Simulation summary

According to DFT (PBE), B20 CoSi (P213) has an E_f of -0.61 eV atom⁻¹. In the lab, it shows a formation enthalpy of -24 kcal/mol (FeSi type).
At the PET-MAD-S 1.6 (machine-learned potential) level, W2HfSnTe8 (C2/m) shows an E_f of -0.20 eV atom⁻¹.
According to DFT (PBEsol), 10H-zinc sulfide (P63mc, #186) (initialized in the P63mc phase) has an E_f of -0.81 eV atom⁻¹. In experiments on ZnS (phase not stated), the formation enthalpy is -206 kJ/mol, or -1.068 eV/atom (298 K).
According to DFT (r2SCAN), hexagonal ordered Ba0.5Ca0.5MnO3 (P-6m2, #187) (remark: doubtful: it includes the strain energy of another functional's geometry) has an E_f of -2.52 eV atom⁻¹.
At the r2SCAN+D3(BJ) level, hexagonal ordered SnS0.5Se1.5 (P-6m2, #187) shows an E_f of -0.17 eV atom⁻¹.
According to LAK, tetragonal BaPd2Bi2 (P4/mmm, #123) (remark: doubtful: it includes the strain energy of another functional's geometry) has an E_f of -0.42 eV atom⁻¹.
According to DFT (r2SCAN), tetragonal ordered Ca0.5Sr0.5TiO3 (P4mm, #99) (remark: doubtful: it includes the strain energy of another functional's geometry) has an E_f of -3.39 eV atom⁻¹.
At the PET-MAD-S 1.6 (machine-learned potential) level, trigonal PbSiP2 (P3m1, #156) shows an E_f of -0.01 eV atom⁻¹.